Within PBE, ordered Cd0.25Zn0.75Se (Pmm2) is found to have a m_e* of 0.08 m_0.